DFT results

compound & method & remark & result \\
\hline
Mo3Ga on CdZnTe2(001) & DFT (r2SCAN) & - & areal energy density of the interface 1.72 J/m^2 \\
Cu2As on ZnO(0001) & DFT (r2SCAN) & - & areal energy density of the interface 0.85 J/m^2 \\
PdAs2(100) on a BaZnOS(010) substrate & r2SCAN+rVV10 & this method failed a lab check: work of separation & ideal work of separation (W_sep) 0.65 J/m^2 \\
film of ferroelectric orthorhombic HfO2(100) on SbI3(10-11) & r2SCAN+rVV10 with HSE06 band edges & - & valence-band offset (HfO2 minus SbI3) -2.65 eV; conduction-band offset (HfO2 minus SbI3) 1.20 eV \\
CaSi on α-Ga2O3(0001) & r2SCAN with HSE06 band edges & this method failed its lab check & n-type SBH -0.03 eV; p-type SBH 4.65 eV \\
YZn(111) on a TiSi2(010) [Fddd] substrate & r2SCAN+rVV10 & - & ideal work of separation (W_sep) 3.42 J/m^2; shortest nearest-neighbor distance across the interface 2.83 Å; Φ(YZn) − Φ(TiSi2) -2.18 eV \\
PtSeTe/HfSe2 bilayer & HSE06 with r2SCAN's spin-orbit shift & unreliable, as it has next to no gap & theoretical E_g(HfSe2) 1.132 eV; theoretical E_g(PtSeTe) 1.131 eV \\
film of SrO(100) on Sc2S3(001) & r2SCAN+rVV10 with HSE06 band edges & - & valence-band offset (SrO minus Sc2S3) -1.07 eV; conduction-band offset (SrO minus Sc2S3) 1.77 eV \\
amorphous Al0.5Sc0.5O1.09N0.27 on GaN & dielectric-dependent PBE0 & a learned potential made the glass & theoretical dielectric film band gap (E_g) 5.043 eV \\
NbGe2(10-10) contact on LaYO3(100) & r2SCAN+rVV10 with HSE06 band edges & this method failed a lab check: a barrier's change between two metals on one substrate & n-type SBH 2.52 eV; p-type SBH 3.84 eV \\
TiAl(001) on an In2Si2O7(110) substrate & r2SCAN+rVV10 & - & shortest nearest-neighbor distance across the interface 1.99 Å; interfacial dipole 0.59 eV \\
Mo0.75W0.25Te2/MoS2 bilayer & r2SCAN+rVV10 with HSE06 band edges & this method failed a lab check: barrier for holes & valence-band offset (MoS2 minus Mo0.75W0.25Te2) -1.183 eV \\